Computed values

Compound & Symmetry & Case & Method & Result & expt. \\
\hline
AuMn & Pm-3m & on the lattice of NiMn & DFT-r2SCAN & elastic constant C12 404.3 GPa; elastic constant C44 198.7 GPa; largest spin moment on one atom 3.740 μB; Poisson's ratio (Hill average) 0.414 & unstrained AuMn (CsCl type, tetragonally distorted at room temperature, P4/mmm): ordered moment = 4.6 μB (for Mn, extrapolated to 0 K) \\
MgZnTe2 & P3m1 & - & DFT-PBEsol & lattice constant a 4.393 Å; lattice constant c 7.295 Å; density 4.697 g/cm³; mean distance to the nearest neighbour 2.667 Å & - \\
GaFeO2Br2 & - & atomically thin sheet, cell parameters taken from FeGaO2Cl2 & DFT (LDA) & magnetic moment 0.00 μB/atom & - \\
fluorite calcium difluoride & - & - & DFT-HSE06 & calculated smallest direct gap 9.684 eV & smallest direct gap = 11.7 eV (fluorite, single crystal, Γ15-Γ1 interband transition, above exciton peak, reflection spectra) \\